DFT results

Formula, Case, Functional, Conduction band minimum below the vacuum level [eV]
GeSe, sheet, HSE03, 3.23